Computed values

When the fcc Rh(111) / 6 atomic planes of Ta-terminated anti-CdI2-type Ta2N(0001) / fcc Rh(111) junction (listed from the bottom up, matched at 4:3:4 surface cells, strained by up to 0.6%, each crystal's close-packed rows turned from the last one's by 30° then 30°, the two leads aligned) is calculated with r2SCAN meta-GGA (remark: an idealized interface), the spacing between the terminal Ta$_2$N plane and the first plane of the upper Rh is 2.18 Å, the smallest nitrogen-rhodium distance between the Ta$_2$N and the upper Rh is 3.49 Å and the smallest tantalum-rhodium distance between the Ta$_2$N and the upper Rh is 2.43 Å.

When a full inhibitor layer of phenol (bound by phenol → C6H5O* + ½ H2) on bare Mo(110) surface (1.54 nm² cell, 2.6 molecules per nm²) is calculated with r2SCAN+rVV10, the maximum opening diameter after the weakest-bound molecule is lost is 5.4 Å, the fractional coverage based on van der Waals radii is 0.92, the diameter of the largest pinhole in the layer is 1.2 Å and the mean molecular height above the surface, measured to the topmost atom is 2.8 Å.

When Ru(C2H5)Cp(CO)2 adsorbed on Ru(0001) precovered with 7.5 NH per nm² (1.59 nm² cell) is calculated with RPBE//rev-vdW-DF2 (remark: the same calculation in rev-vdW-DF2 missed its lab check on clean surfaces), the E$_{ads}$ (negative if bound) is 1.15 eV and the ΔE$_{ads}$ relative to the clean surface (positive = weaker adsorption) is 1.49 eV.

We ran r2SCAN ΔSCF on the nearest metal to an H on metal at an O vacancy holding two H (charge +2) in amorphous In2O3 (remark: not checked against measurements; a learned potential made the glass; without the cell's charged background, about 0.2 eV higher per unit of positive charge) and found that its In 3d core-level shift (CLS) averaged over 4 In sites and referenced to the mean In binding energy in the defect-free film is 0.29 eV, its ΔE$_B$(In 3d) relative to the In average in the defect-free film (minimum of 4 In sites) is 0.06 eV and its highest In 3d core-level shift among 4 In sites, relative to the mean In 3d binding energy of the defect-free film is 0.45 eV.